- MnCoPtNi, (110) film, about 8 Å thick (on the ordered crystal's own axes), with W for the outermost Mn: AM05 density of states within about 0.2 eV of the Fermi level 1.231 states/eV per atom, spin polarisation near the Fermi level -30.70 %, largest spin moment on one atom 2.539 μB
- AlVTe4 (P2/m): PBE+D3(BJ) density of states within about 0.2 eV of the Fermi level 0.612 states/eV per atom, spin polarisation near the Fermi level 30.82 %, largest spin moment on one atom 1.072 μB
- Na4PdPtAs4 (C2/m), (100) face, 6.8 Å film: PBE (remark: doubtful) density of states within about 0.2 eV of the Fermi level 0.157 states/eV per atom
- TiNbCN (R3m), (11-20) face, 7.7 Å film: PBEsol density of states within about 0.2 eV of the Fermi level 0.463 states/eV per atom